DFT results

BEEF-vdW + harmonic transition-state theory on rescaled rev-vdW-DF2 geometries and vibrations run on N migration at Ru(0001) (toward the bulk), weakest-bound atom of a 10.5 atoms/nm² N adlayer (6 per supercell), from its preferred adsorption site to its preferred subsurface site in the top 2.15 Å, others still adsorbed (remark: not checked against measurements; metastable, as a structure with two adatoms bonded lies lower) finished: log10 k (k in s⁻¹) at 200 °C = -5.3, log10 k (k in s⁻¹) at 300 °C = -2.1, log10 k (k in s⁻¹) at 400 °C = 0.1
DFT (r2SCAN) run on N_O point defect close to the interface of amorphous HfO2 on amorphous InGaZn4O7, in the amorphous InGaZn4O7, 6.7 Å away from interface 1 (remark: one site in one model; shallow levels aren't counted; includes a wider rearrangement of the stack) finished: equilibrium trap charge state with EF at Ev of a-InGaZn4O7 = 3 e, stable charge state at the CBM of amorphous InGaZn4O7 = -1 e
r2SCAN+rVV10 run on otherwise H-covered Si(001)-2×1, reaction SiHCl3(g) → SiHCl2* + Cl* (dissociative adsorption; SiHCl2 goes to the Ge atom and Cl to the Si atom) at neighbouring atoms of two dimers in one row (bare Si and bare Ge), 2.36 nm² cell (remark: not checked against measurements) finished: adsorption energy of the reactant before it reacts (negative values mean binding) = -0.40 eV, overall reaction energy, from the separated reactants to the product = -2.30 eV
PBE0-D3(BJ)//ωB97X-D3(BJ) run on gas-phase dissociative ionization e⁻ + P(OEt) → P + OEt⁺ (rearranged) + 2 e⁻ (remark: not checked against measurements) finished: thermochemical reaction threshold ΔE(0 K) = 9.62 eV